Simulation summary

compound; space group; theory; result
RbFeO6I; P312; CHGNet 0.3.0+D3(BJ) (machine-learned potential); "isotropic shear modulus μ (Hill approximation) 9.62 GPa; VRH Young's modulus 26.92 GPa; elastic stiffness constant C11 80.16 GPa; elastic stiffness constant C12 67.09 GPa; elastic stiffness constant C13 27.93 GPa; elastic stiffness constant C33 43.64 GPa"
Na4InRh3Se8; R-3m; PET-OMat-S (machine-learned potential); "isotropic shear modulus μ (Hill approximation) 25.13 GPa; VRH Young's modulus 64.49 GPa; elastic stiffness constant C11 108.8 GPa; elastic stiffness constant C12 34.30 GPa; elastic stiffness constant C13 29.01 GPa; elastic stiffness constant C33 61.71 GPa"
LaSmN2; P4/mmm; MACE-MPA-0 (machine-learned potential); "isotropic shear modulus μ (Hill approximation) 81.93 GPa; VRH Young's modulus 204.9 GPa; SmN–LaN mixing energy (Fm-3m endmembers as reference) 31.08 meV atom⁻¹; VRH Poisson's ratio 0.250; longitudinal wave speed cL in a polycrystal 5.719 km/s; transverse acoustic velocity vT in polycrystalline form 3.301 km/s"
ordered Cs0.5K0.5O4Br; R-3m; GGA-PBEsol; "isotropic shear modulus μ (Hill approximation) 4.67 GPa; VRH Young's modulus 12.56 GPa; elastic stiffness constant C11 20.29 GPa; elastic stiffness constant C12 9.13 GPa; elastic stiffness constant C13 11.63 GPa; elastic stiffness constant C33 17.27 GPa"
ordered Fe3Al1.5In0.5Si3; P1; SevenNet-0 (machine-learned potential); "isotropic shear modulus μ (Hill approximation) 42.54 GPa; VRH Young's modulus 116.7 GPa; max. Γ phonon freq. (computed cell) 466.5 cm^-1; Fe3Al2Si3–Fe3In2Si3 mixing energy (P-1 endmembers as reference) -3.202 meV atom⁻¹; VRH Poisson's ratio 0.372; longitudinal wave speed cL in a polycrystal 6.023 km/s"
RuOsTe4; P2/m; PET-OMAD-S (machine-learned potential); "isotropic shear modulus μ (Hill approximation) 68.55 GPa; VRH Young's modulus 171.3 GPa; VRH Poisson's ratio 0.249; longitudinal wave speed cL in a polycrystal 4.602 km/s; transverse acoustic velocity vT in polycrystalline form 2.659 km/s; θD from the mean sound velocity 309.6 K"
SrCuO4; P-1; SevenNet-0 (machine-learned potential); "isotropic shear modulus μ (Hill approximation) 15.73 GPa; VRH Young's modulus 42.55 GPa; max. Γ phonon freq. (computed cell) 1043 cm^-1; VRH Poisson's ratio 0.353; longitudinal wave speed cL in a polycrystal 3.991 km/s; transverse acoustic velocity vT in polycrystalline form 1.904 km/s"
Cs2YbCl4; I4/mmm; PET-OMat-S (machine-learned potential); "isotropic shear modulus μ (Hill approximation) 6.31 GPa; VRH Young's modulus 16.76 GPa; elastic stiffness constant C11 42.55 GPa; elastic stiffness constant C12 5.53 GPa; elastic stiffness constant C13 6.56 GPa; elastic stiffness constant C33 26.94 GPa"
ordered In0.5Ga0.5Se; P4/mmm; MACE-MPA-0 (machine-learned potential); "isotropic shear modulus μ (Hill approximation) 22.34 GPa; VRH Young's modulus 58.12 GPa; InSe–GaSe mixing energy (Fm-3m endmembers as reference) 9.589 meV atom⁻¹; VRH Poisson's ratio 0.301; longitudinal wave speed cL in a polycrystal 3.643 km/s; transverse acoustic velocity vT in polycrystalline form 1.944 km/s"
Co4NiCu; P3m1; EAM (force field); "isotropic shear modulus μ (Hill approximation) 66.35 GPa; VRH Young's modulus 175.8 GPa; elastic stiffness constant C11 263.6 GPa; elastic stiffness constant C12 143.1 GPa; elastic stiffness constant C13 97.31 GPa; elastic stiffness constant C33 306.3 GPa"
ordered Hg0.5Zn0.5Te; I-42d; r²SCAN; "isotropic shear modulus μ (Hill approximation) 19.17 GPa; VRH Young's modulus 50.32 GPa; elastic stiffness constant C11 60.96 GPa; elastic stiffness constant C12 37.07 GPa; elastic stiffness constant C13 36.82 GPa; elastic stiffness constant C33 59.49 GPa"
Au7Ag5; C2/m; PET-OMAD-S (machine-learned potential); "isotropic shear modulus μ (Hill approximation) 32.25 GPa; VRH Young's modulus 89.64 GPa; VRH Poisson's ratio 0.390; longitudinal wave speed cL in a polycrystal 3.365 km/s; transverse acoustic velocity vT in polycrystalline form 1.429 km/s; θD from the mean sound velocity 187.8 K"
BaTaSbO6; P312; MACE-MPA-0 (machine-learned potential); "isotropic shear modulus μ (Hill approximation) 40.35 GPa; VRH Young's modulus 104.3 GPa; max. Γ phonon freq. (computed cell) 704.1 cm^-1; BaTa2O6–BaSb2O6 mixing energy (P-31m endmembers as reference) 28.75 meV atom⁻¹; VRH Poisson's ratio 0.292; longitudinal wave speed cL in a polycrystal 4.788 km/s"
Pt2NiPd5Ge4Si4; I4mm; PET-OMat-S (machine-learned potential); "isotropic shear modulus μ (Hill approximation) 40.35 GPa; VRH Young's modulus 110.4 GPa; max. Γ phonon freq. (computed cell) 377.8 cm^-1; PtNi3Ge2Si2–PtPd3Ge2Si2 mixing energy (Pmm2 endmembers as reference) 12.48 meV atom⁻¹; VRH Poisson's ratio 0.368; longitudinal wave speed cL in a polycrystal 4.500 km/s"
Y3MnAl3Ge2; P-62m; SevenNet-0 (machine-learned potential); "isotropic shear modulus μ (Hill approximation) 28.28 GPa; VRH Young's modulus 75.59 GPa; elastic stiffness constant C11 102.9 GPa; elastic stiffness constant C12 59.42 GPa; elastic stiffness constant C13 61.03 GPa; elastic stiffness constant C33 129.4 GPa"
rock salt ScP; Fm-3m; PET-OMat-S (machine-learned potential); "isotropic shear modulus μ (Hill approximation) 58.98 GPa; VRH Young's modulus 145.4 GPa; elastic stiffness constant C11 205.1 GPa; elastic stiffness constant C12 33.25 GPa; elastic stiffness constant C44 45.67 GPa; VRH Poisson's ratio 0.232"